Calculated properties

crystal & symmetry & case & functional & remark & result \\
\hline
YSn2 & Cmcm, #63 & -1.2% biaxial strain in the (001) plane & PET-MAD-S 1.6 (machine-learned potential) & - & strain energy 2.422 meV/atom; mean biaxial stress (tension positive) -1.230 GPa \\
Cu2TiSeTe2 & Cmc21, #36 & -0.5% uniaxial strain along [010] & BEEF-vdW & - & strain energy 0.133 meV/atom; uniaxial tensile stress (negative in compression) -0.348 GPa \\
BaSn2Te3 & P-3m1 & +2.4% uniaxial strain along [0001] & PET-OMat-S (machine-learned potential) & - & strain energy 2.217 meV/atom; uniaxial tensile stress (negative in compression) 0.806 GPa \\
TaPt2Pd & Pmmn, #59 & +1.6% biaxial strain in the (001) plane, other dimensions held & SevenNet-l3i5 (machine-learned potential) & - & strain energy 13.45 meV/atom; mean biaxial stress (tension positive) 8.106 GPa \\
Hf3GeO & Cmcm, #63 & -1.2% uniaxial strain along [100] & r²SCAN & - & strain energy 1.292 meV/atom; uniaxial tensile stress (negative in compression) -2.177 GPa \\
β-carborundum & - & +2% biaxial strain in the (111) plane & MEAM (force field) & - & strain energy 11.42 meV/atom; mean biaxial stress (tension positive) 8.644 GPa \\
CsUTiTe5 & Pmma, #51 & +2.4% biaxial strain in the (001) plane & r²SCAN & doubtful & strain energy 5.816 meV/atom \\
BaYAgSe3 & Cmcm, #63 & -1% biaxial strain in the (001) plane & GGA-PBEsol & - & strain energy 2.018 meV/atom; mean biaxial stress (tension positive) -1.129 GPa \\
Sc9Al3O2 & P-3m1, #164 & -2.4% uniaxial strain along [11-20] & GGA-PBEsol & - & strain energy 5.045 meV/atom; uniaxial tensile stress (negative in compression) -3.841 GPa \\
AgSc4AlSe8 & P-42m, #111 & -2.4% uniaxial strain along [100] & SevenNet-l3i5 (machine-learned potential) & - & strain energy 0.820 meV/atom; uniaxial tensile stress (negative in compression) -0.333 GPa \\
FeCo2Ni & I-4m2 & +1.6% biaxial strain in the (001) plane & SevenNet-0 (machine-learned potential) & - & strain energy 2.219 meV/atom; mean biaxial stress (tension positive) 1.994 GPa \\
ScIn3S6 & R-3, #148 & +1% biaxial strain in the (10-10) plane, other dimensions held & r²SCAN & - & strain energy 2.347 meV/atom; mean biaxial stress (tension positive) 1.774 GPa \\
AgMnTiS4 & Imma, #74 & -3% biaxial strain in the (001) plane & MACE-MPA-0 (machine-learned potential) & - & strain energy 6.817 meV/atom; mean biaxial stress (tension positive) -1.842 GPa \\
ZrTi2MoN4 & R3m, #160 & -1% biaxial strain in the (0001) plane & r²SCAN & - & strain energy 3.070 meV/atom; mean biaxial stress (tension positive) -4.438 GPa \\
orthorhombic molybdenum monoboride & - & -0.8% uniaxial strain along [010] & r2SCAN+D3(BJ)-ATM & - & strain energy 0.914 meV/atom; uniaxial tensile stress (negative in compression) -3.661 GPa \\
Y6IrO12 & R-3, #148 & +3% uniaxial strain along [0001] & MACE-MPA-0 (machine-learned potential) & - & strain energy 6.521 meV/atom; uniaxial tensile stress (negative in compression) 4.827 GPa \\
Cu2CrSe4 & I-42m, #121 & +2% uniaxial strain along [001] & rev-vdW-DF2 & - & strain energy 0.641 meV/atom; uniaxial tensile stress (negative in compression) 0.548 GPa \\
NaPuCO5 & P63/mmc, #194 & +2.4% biaxial strain in the (11-20) plane & PET-OMat-S (machine-learned potential) & - & strain energy 2.929 meV/atom; mean biaxial stress (tension positive) 1.376 GPa \\
cinnabar cadmium(II) telluride & - & +1.5% shear strain between [11-20] and [1-100] & GGA-PBEsol & - & strain energy 0.376 meV/atom; τ 0.268 GPa \\
V5CoSi2 & P-4m2, #115 & +3.6% uniaxial strain along [110], other dimensions held & MACE-MPA-0 (machine-learned potential) & - & strain energy 15.43 meV/atom; uniaxial tensile stress (negative in compression) 10.53 GPa \\
MnFe4Co4Ni & P4mm, #99 & +3% uniaxial strain along [110], other dimensions held & MEAM (force field) & - & strain energy 7.123 meV/atom; uniaxial tensile stress (negative in compression) 6.458 GPa \\
carbon diselenide (CSe2) & P42/mnm, #136 & +2.25% shear strain between [110] and [001] & rVV10 & - & strain energy 0.149 meV/atom; τ 0.073 GPa \\
La3NbO7 & Pnma & -2.4% biaxial strain in the (100) plane & PET-OMat-S (machine-learned potential) & - & strain energy 10.82 meV/atom; mean biaxial stress (tension positive) -4.636 GPa \\
Ti3Si5Ge & C2, #5 & -2.25% uniaxial strain along [100] & CHGNet 0.3.0 (machine-learned potential) & - & strain energy 1.546 meV/atom; uniaxial tensile stress (negative in compression) -1.540 GPa \\
Nb5Se4 & I4/m, #87 & +2.25% shear strain between [001] and [100] & PET-OMat-S (machine-learned potential) & - & strain energy 1.948 meV/atom; τ 1.454 GPa \\
C28H14Cl2N4 & P-1, #2 & +2.25% biaxial strain in the (001) plane & rev-vdW-DF2 & - & strain energy 0.520 meV/atom; mean biaxial stress (tension positive) 0.344 GPa \\
Pb3CdSeTe3 & Cm & +3% biaxial strain in the (001) plane & GGA-PBEsol & - & strain energy 12.81 meV/atom; mean biaxial stress (tension positive) 2.134 GPa \\
LiH4PCO3 & P21/c, #14 & -1.2% uniaxial strain along [010] & r2SCAN+D3(BJ) & - & strain energy 0.178 meV/atom; uniaxial tensile stress (negative in compression) -0.447 GPa \\
Ta2CrFeRu2 & C2/m & +1.5% uniaxial strain along [100] & MACE-MPA-0 (machine-learned potential) & - & strain energy 2.118 meV/atom; uniaxial tensile stress (negative in compression) 3.091 GPa \\
AgAuZnSiS4 & I-4, #82 & +2% biaxial strain in the (001) plane & PET-OMAD-S (machine-learned potential) & - & strain energy 3.399 meV/atom; mean biaxial stress (tension positive) 1.308 GPa \\
Pt9AuSn2 & P4/mmm & +2% biaxial strain in the (001) plane & PET-OMat-S (machine-learned potential) & - & strain energy 4.724 meV/atom; mean biaxial stress (tension positive) 2.159 GPa \\
UAuSb2 & P4/nmm, #129 & +3% biaxial strain in the (001) plane & SevenNet-0 (machine-learned potential) & - & strain energy 10.48 meV/atom; mean biaxial stress (tension positive) 2.285 GPa \\